Computed values

crystal  space group  functional  result
MgPbSnS₃  P3m1, trigonal  DFT-r2SCAN  lattice parameter a 3.991 Å; cell length c 9.992 Å; ρ 5.377 g cm⁻³; nearest-neighbor distance averaged over all atoms 2.792 Å
Ta₃W₃Mo₂  Cmm2, orthorhombic  DFT-r2SCAN  lattice parameter a 3.196 Å; unit-cell edge length b 4.582 Å; cell length c 18.05 Å; ρ 16.17 g cm⁻³; nearest-neighbor distance averaged over all atoms 2.740 Å